Rb2HfS3 in Cmcm | r²SCAN+rVV10 | E<sub>hull</sub> 0.0 meV atom⁻¹ | cohesive energy 4.66 eV/atom | mass density 4.11 g/cm3 | formation energy E<sub>f</sub> calculated with spin–orbit coupling (SOC) -1.734 eV/atom